formula, space group, system, method, remark, result
amorphous SiO2 with 4.1 OH per nm², -, "reaction O-H* + MoO2Cl2 → O-MoO2Cl* + HCl at a full inhibitor layer of pyridine (bound by pyridine → pyridine*; 2.1 per nm²), 1.45 nm² cell", HSE06-D3(BJ)//r2SCAN+rVV10, not checked against measurements; one patch of a glass that a learned potential made; the slab has a lower form, E_TS relative to the separated reactants -0.23 eV; reaction barrier from the adsorbed state 0.95 eV; E(adsorbed products) − E(separated reactants) -0.27 eV; net reaction energy with reactants and products at infinite separation -0.16 eV
Ge–H bond-breaking reaction between the HF2⁻ anion and the Ge model cluster Ge(GeH3)2F-H with water as solvent, -, "associative attack at 1 molar etchant, with 3 more water molecules included explicitly", ωB97M-V/C-PCM//B3LYP-D4, this method missed its lab check; the change with temperature is unreliable; ωB97M-V's barriers for Ge and SiGe are far above those from measured etch rates, log10 of the Eyring rate constant per bond (s⁻¹) at 80 °C and 1 M etchant -6.8
Ge-doped polar orthorhombic Hf0.5Zr0.5O2 (Pca2₁) with Ge on 6.25% of cation sites, -, "uniform cation-plane-crossing switching path through Pbcm (oxygen crosses), (111) film, ε_biax = -2%, one quasirandom Hf15Zr15Ge2O64 cell", PBEsol, not checked against measurements, "transition-state energy for polarization switching, relative to the initial polar state 132.5 meV per formula unit; energy offset of the reversed-polarization state from the starting state, without dopant migration -9.0 meV per formula unit; P_s along c (ΔP/2) 73.7 μC/cm2"
gas-phase dissociative electron attachment e⁻ + ZrCpF3 → ZrF3 + Cp⁻, -, -, r2SCAN-D4//ωB97X-D3(BJ), not checked against measurements, thermochemical threshold E_th(0 K) 2.32 eV
bare (110) face of RuAl, -, "surface Ru atom (bonded to 6 Al and 4 Ru, and to Cl of the adsorbate; 0.1 Å above the adsorbate-free surface's top heavy atom; one of 2 alike) beside reacted AlCl3 (split into AlCl2 (on Ru) and Cl (on Al and Ru)), coverage 1.00 × 10¹⁴ cm⁻²", RPBE ΔSCF on r2SCAN+rVV10 geometries, "its lab check passed, but had no case like this; other products may be lower", Ru 3d5/2 CLS relative to the substrate component -0.05 eV
amorphous phase of In-Ga-Zn-O with 5:1:6 cation stoichiometry, -, "O atom (bonded to 1 In, 1 Ga and 1 Zn; 3.85 Å from the defect) at an O vacancy holding two H (charge 0; as two H on metals; the missing O was bonded to 2 In and 1 Ga; nearest metals Ga at 1.8 Å, In at 2.1 Å, Zn at 3.0 Å, In at 3.2 Å and Zn at 3.4 Å)", r2SCAN, not checked against measurements; a learned potential made the glass; includes a lasting rearrangement of the glass; with the core hole its sign may differ, "O 1s binding energy shift in the initial-state approximation, relative to the O mean in the pristine film -0.41 eV; ΔE_B(O 1s, initial state) with respect to the same site in the defect-free cell -0.33 eV"
Kr + Ta system (two neutral atoms in free space), -, "lowest electronic state found, relative to the separated-atom limit", scalar-relativistic ωB97M-V, not checked against measurements, interaction energy at a separation of 0.35 Å 8959.7 eV; interaction energy at a separation of 0.4 Å 6123.1 eV; interaction energy at a separation of 0.45 Å 4320.4 eV; interaction energy at a separation of 0.5 Å 3100.6 eV; interaction energy at a separation of 0.6 Å 1624.1 eV; interaction energy at a separation of 0.7 Å 911.7 eV
bulk InAs (F-43m) in which B substitutes for 6.25% of the In (N_B = 1.1×10²¹ cm⁻³), -, "neutral dopants in a periodic supercell, lattice constants fixed at the undoped r2SCAN+rVV10 values, without SOC", TASK on r2SCAN geometries, the same calculation in HSE06 missed its lab check, calculated ΔE_g on doping (host-like band edges) -0.251 eV
"silicon (100) surface, 2×1 dimer reconstruction, with one hydrogen atom on each dimer atom", -, "MoOF4 adsorbed, supercell area of 1.18 nm²", HSE06-D3(BJ)//r2SCAN+rVV10, not checked against measurements; an electron probably moves on adsorption, "adsorption energy for molecular (undissociated) adsorption, negative if favorable -0.55 eV"
hydroxylated (0001) surface of α-Al2O3 with a bridging OH density of 15.3 nm⁻², -, "Cl atom (bonded to B; accepting 2 H bonds from O; one of 3 alike) of intact adsorbed BCl3, coverage 0.73 × 10¹⁴ cm⁻²", r2SCAN ΔSCF on r2SCAN+rVV10 geometries, "its lab check passed, but had no case like this; a bond of the surface opens", Cl 2p3/2 core-electron binding energy (CEBE) from the adsorbate-free substrate's vacuum level on a scale anchored to one measured line 203.53 eV
excess carbon atom in a-Ta36Si14N50, -, "in one cell, at the highest saddle of the easiest endless path, with nearby atoms Si 1.84, Ta 2.03, Ta 2.11, Ta 2.37 Å away", r2SCAN, a learned potential made the glass, Bader effective charge of C -1.96 e; approximate partial molar volume of carbon (per atom) 7.3 Å3; largest single-atom displacement in the host matrix (species: N) 0.83 angstrom
non-crystalline SiO2 with 1 mol of OH per 6 mol of Si (simulation cell Si36O75H6), -, "reaction Si-OH + H2 → Si-H + H2O of one molecule with one Si-OH bond, reaction at Si in 4-fold O coordination, cleaving a representative 1.62 Å bond to O that links 1 H and 1 Si at an angle of 116°", r2SCAN+rVV10, this method missed its lab check on reaction energies; the glass is a bond-switching model, Gibbs free energy of reaction at 25 °C with the byproduct released to the gas phase and each gas at 1 bar 1.25 eV; Gibbs free energy of reaction at 400 °C with the byproduct released to the gas phase and each gas at 1 bar 1.15 eV; Gibbs free energy of reaction at 900 °C with the byproduct released to the gas phase and each gas at 1 bar 1.07 eV
gaseous ScMe3, -, -, PBE0-D3(BJ), -, "Sc-C bond length (central atom to ligand) 2.185 angstrom; q(Sc) of the central atom, IAO 1.49 e; net atomic charge of the central scandium atom by Bader partitioning 1.93 e"
Ti(HF)NF3 adsorbed on N/Ti-terminated TiN(100), -, -, optB88-vdW//rev-vdW-DF2, "the same calculation in rev-vdW-DF2 missed its lab check; some starts fell apart, so it may be short-lived", "formation energy referenced to solid Ti and gas-phase HF, NH3 and H2 -7.93 eV"
AlN(10-10) with NH2 and H coadsorbed one per site on all first-layer Al and N atoms respectively, -, "band of the C-H stretch of CH2 bonded to C and N (the highest in wavenumber of 3 such; one mode per cell) at the reacting site after the step N-H* + Hf(NEtMe)4 → N-Hf(NEtMe)3* + HNEtMe, simulation cell of 0.9 nm²", r2SCAN+rVV10, noisy force constants; the product may have lower forms, harmonic wavenumber 3014 cm^-1; Morse-corrected vibrational frequency 2877 cm^-1; harmonic vibrational frequency upon H-to-D isotopic substitution 2225 cm^-1
tetragonal (P42/nmc) Hf0.5Zr0.5O2 with Ca on 6.25% of the cation sites and compensating vacancies on 3.12% of the O sites, -, "clamped to the polar phase's (111) plane at 0% biaxial strain, in its own lowest orientation, one quasi-random Hf15Zr15Ca2O62 cell", LDA, "not checked against measurements; the tetragonal cell is distorted, and is tetragonal only on average", calculated energy gap (counting any defect levels) 3.96 eV
4H-silicon carbide, -, "vacancy–Si defect pair (V_C–Si_C), 4H polytype, charge -1, spin 1/2, on the quasi-cubic site of C and the quasi-cubic site of C, about C1 symmetry, nucleus: Si with 4 C at 1.89 to 1.90 Å, 6.07 Å from the atom with the most spin", HSE06, -, net unpaired spin inside the atomic Voronoi polyhedron 0.021 electrons; atomic s spin population ρ_s (PAW sphere) 0.003 electrons; p-orbital spin population in the atom's PAW sphere 0.007 electrons; integrated d spin density inside the atomic PAW sphere 0.002 electrons
a single Cu adatom on Cu(111) with Ni in a quarter of its top layer, -, -, r2SCAN+rVV10, not checked against measurements; the added element's arrangement is assumed, minimum activation energy for surface diffusion by hopping 0.198 eV
nonpolar Pbcn phase of HfO2 with 6.25% cation-site V and 3.12% anion-site N substitution, -, "fully relaxed, single Hf30V2O62N2 SQS", r2SCAN, not checked against measurements, shortest axis of the pseudocubic unit cell 4.882 angstrom; intermediate axis length of the pseudocubic unit cell 5.190 angstrom; maximum pseudocubic lattice parameter 5.731 angstrom
gas-phase reaction HfCp(NMe2)3 → Hf(NMe2)3 + Cp, -, -, r2SCAN-D4//PBE0-D3(BJ), not checked against measurements, bond dissociation enthalpy at 298 K 395.7 kJ mol⁻¹
CH3F adsorbed on Pt(111), -, -, rev-vdW-DF2, this method missed its lab check on binding energies, Gibbs free energy change on adsorption (harmonic) at 200 °C and 10 Pa 0.76 eV; Gibbs free energy change on adsorption (harmonic) at 300 °C and 10 Pa 0.95 eV; Gibbs free energy change on adsorption (harmonic) at 400 °C and 10 Pa 1.14 eV
gas-phase dissociation SnCl2(NEt2) → SnCl2 + NEt2, -, -, B2GP-PLYP-D3(BJ)//ωB97X-D3(BJ), not checked against measurements, BDE(0 K) 1.08 eV
"Zn0.67Mg0.33O (wurtzite), Sr content 8.33% of cation sites", -, "fully relaxed, one Zn28Mg16Sr4O48 SQS, uniform switching through the layered hexagonal (P6_3/mmc) structure", PBEsol, not checked against measurements, "transition-state energy for polarization switching, relative to the initial polar state 71.0 meV per formula unit; energy offset of the reversed-polarization state from the starting state, without dopant migration 1.0 meV per formula unit; P_s along c (ΔP/2) 77.1 μC/cm2"
tetragonal lead titanate, P4mm, "H-for-O substitution (H_O), at the 1b Wyckoff position with 1 Ti nearest neighbours, average distance 1.76 Å", DD-RSH-CAM, this method missed its lab check on levels, "ZPL (h⁺ capture at q = 0) 2.33 eV; reorganisation energy λ for hole capture by a centre of charge 0 1.08 eV; mean phonon energy of the q → q + 1 hole-capture transition with q = 0 97 meV; Huang–Rhys factor S (lower bound, hole capture, q = 0) 11.0; classical NMP hole-capture barrier (initial charge state 0) 0.37 eV; emission peak energy for radiative hole capture in charge state 0 1.25 eV"